Simulation summary

formula, space group, functional, cell volume per atom [A^3/atom]
NiAl4, C2/m, DFT (LDA), 14.3